DFT results

Calculations on ordered LiTa<sub>0.5</sub>Nb<sub>0.5</sub>O<sub>3</sub> (No. 146) with DFT-PBE yield a ΔE<sub>f</sub> of -2.77 eV atom⁻¹.
With DFT-PBE, we obtain for CoGe2NiSi4 (Pm) a ΔE<sub>f</sub> of -0.06 eV atom⁻¹.
Calculations on CuSbF4 (Cmmm) with SevenNet-l3i5 (machine-learned potential) yield a ΔE<sub>f</sub> of -1.80 eV atom⁻¹.
With DFT-PBE, we obtain for AlCo<sub>4</sub>CuSe<sub>8</sub> (No. 216) a ΔE<sub>f</sub> of -0.38 eV atom⁻¹.